First-principles data

With r2SCAN, we obtain for Ti at the Σ9 (221)[1-10] symmetric tilt grain boundary in fcc Ir (one solute atom per 0.89 nm²) (remark: not checked against measurements) a surface binding energy of the solute relative to a substitutional site in bulk Ir, negative for binding, at the most stable site on either fracture surface of -0.58 eV.

Calculations on Ge at the coincidence interface of Ir(111) with Ti-terminated TiN(111) (one solute atom per 1.02 nm², matched at 16:13 surface cells, rotated by 13.9°, TiN strained by 0.8% and 0.8%) with r2SCAN (remark: not checked against measurements; an idealized interface, with no sites tried inside the TiN; the conductor would break within itself first) yield a surface segregation energy E_seg^surf relative to substitution in bulk Ir, solute on the TiN fracture surface (negative if bound) of -1.27 eV.

Calculations on Ti at the Ir(111)/3C-SiC(111) coincidence interface with Si-terminated SiC (1 solute per 0.77 nm², 4:3 surface unit cell match, twist angle 30°, SiC strain 1.9% and 1.9%) with r2SCAN (remark: not checked against measurements; an idealized interface, with no sites tried inside the SiC; the conductor would break within itself first) yield an E_seg^FS, solute from a bulk substitutional site in Ir to the Ir fracture surface (negative = binding) of -0.52 eV.

With r2SCAN, we obtain for Cl at the coincidence interface of Ir(111) with N-terminated WC-type TaN(0001) (one solute atom per 1.02 nm², matched at 16:13 surface cells, rotated by 13.9°, TaN strained by 2.7% and 2.7%) (remark: not checked against measurements; an idealized interface, with no sites tried inside the TaN; the fracture surfaces are metastable; the host has moments that may be an artifact) a surface segregation energy E_seg^surf relative to substitution in bulk Ir, solute on the TaN fracture surface (negative if bound) of -8.21 eV.